First-principles data

Crystal & System & Method & Remark & Result \\
\hline
bare TiN(100) & reaction [C5H7O2]* + MoF6 → F* + [C5H7O2]MoF5* at a full inhibitor layer of acetylacetone (enol) (bound by Hacac → C5H7O2* + ½ H2; 3.4 per nm²), 1.78 nm² cell, gas at 10 Pa & transition-state theory on optB88-vdW//r²SCAN+rVV10 & not checked against measurements; each molecule is taken to wait as the bound ion; from a constrained structure, not a true saddle; its electronic state is in doubt; the adsorbed precursor is ionized, so this holds only at about one per cell; with estimated vibrations & log10 of the rate constant of the reaction from the adsorbed state in s⁻¹ (400 °C) -12.4 \\
Al₂O₃ (amorphous, bare surface) & reaction SiMe3(NMe2) → SiC4H12N* + CH3* (SiMe3(NMe2) = (dimethylamino)trimethylsilane), 1.11 nm² surface unit cell, gas-phase pressure of 10 Pa & transition-state theory on optB88-vdW//r²SCAN+rVV10 & r2SCAN+rVV10 missed its lab check on sticking probabilities; one patch of a glass that a learned potential made & log10 of the rate constant of the reaction from the adsorbed state in s⁻¹ (250 °C) 2.0; log10 of the reverse rate constant in s⁻¹ (250 °C) -2.8; log10 of the forward rate per site in s⁻¹, ignoring the reverse reaction (250 °C) 2.0 \\
bare W(110) & reaction [C6H12BO2]* + HfCl4 → Cl* + [C6H12BO2]HfCl3* at a full inhibitor layer of pinacolborane (bound by HBpin → BC6H12O2* + ½ H2; 2.7 per nm²), 1.48 nm² cell, gas at 10 Pa & transition-state theory on rev-vdW-DF2//r²SCAN+rVV10 & not checked against measurements; from a constrained structure, not a true saddle; the top may be a constrained point on the way into the layer; with estimated vibrations & log10 of the rate constant of the reaction from the adsorbed state in s⁻¹ (250 °C) -10.1 \\
Si0.5Ge0.5(100)-(2×1), with one H on each dimer atom & reaction Si-H* + Ru(EtCp)2 → Si-Ru(EtCp)* + EtCpH (Ru(EtCp)2 = bis(ethylcyclopentadienyl)ruthenium), 1.22 nm² cell, gas at 10 Pa & transition-state theory on rev-vdW-DF2//r²SCAN+rVV10 & this method missed its lab check on sticking probabilities; a lower path may exist; one random arrangement of the alloy; with estimated vibrations & log10 of the rate constant of the reaction from the adsorbed state in s⁻¹ (250 °C) -2.2 \\
a-HfO₂ with 6.7 F/nm² & reaction MoO2Cl2 → MoO2Cl* + Cl* at a full inhibitor layer of (dimethylamino)trimethylsilane (bound by SiMe3(NMe2) + F* → C2H6N* + SiC3H9F; 2.5 per nm²), 1.19 nm² surface unit cell, gas-phase pressure of 10 Pa & transition-state theory on optB88-vdW//r²SCAN+rVV10 & not checked against measurements; from a constrained structure, not a true saddle; one patch of a glass that a learned potential made; the slab has a lower form; with estimated vibrations & log10 of the rate constant of the reaction from the adsorbed state in s⁻¹ (400 °C) 9.1 \\
a-SiO₂ with an OH site density of 4.1 sites/nm² & reaction O-[C5H10F3Si]* + MoCl5 → O-MoCl4* + [C5H10F3Si]Cl at a full inhibitor layer of (dimethylamino)dimethyl(3,3,3-trifluoropropyl)silane (bound by SiMe2(C2H4CF3)(NMe2) + H* → SiC5H10F3* + C2H7N; 2.1 per nm²), 1.45 nm² surface unit cell, gas-phase pressure of 10 Pa & transition-state theory on HSE06-D3(BJ)//r²SCAN+rVV10 & not checked against measurements; one patch of a glass that a learned potential made; the slab has a lower form; with estimated vibrations & log10 of the rate constant of the reaction from the adsorbed state in s⁻¹ (400 °C) -4.9 \\
clean Mo(110) surface & reaction Al(iBu)3 → Al(iBu)2* + iBu* (Al(iBu)3 = triisobutylaluminium) at a full inhibitor layer of butanethiol (bound by BuSH → C4H9S* + ½ H2; 5.9 per nm²), less one molecule per cell,, 1.54 nm² surface unit cell, gas-phase pressure of 10 Pa & transition-state theory on optB88-vdW//r²SCAN+rVV10 & not checked against measurements; a surface atom is drawn up, over an unknown barrier; from a constrained structure, not a true saddle; with estimated vibrations & log10 of the rate constant of the reaction from the adsorbed state in s⁻¹ (250 °C) -44.5 \\
clean Ru(0001) surface & reaction [C4H8O3P]H* + RuO4 → [C4H8O3P]ORuO2(OH)* at a full inhibitor layer of butylphosphonic acid (bound by BuPO3H2 → PC4H10O3* + ½ H2; 5.7 per nm²), 1.57 nm² surface unit cell, gas-phase pressure of 10 Pa & transition-state theory on rev-vdW-DF2//r²SCAN+rVV10 & not checked against measurements; each molecule is taken to wait as the bound ion; the adsorbed precursor is ionized, so this holds only at about one per cell; the reference layer relaxed to a lower form; with estimated vibrations & log10 of the rate constant of the reaction from the adsorbed state in s⁻¹ (250 °C) -1.7 \\